Calculated properties

BeMnO2 (I-42d) by HSE (remark: not the ground state) => volume per atom 10 Å3/atom
WVTe4 (Cmm2) by r²SCAN+rVV10 => volume per atom 26 Å3/atom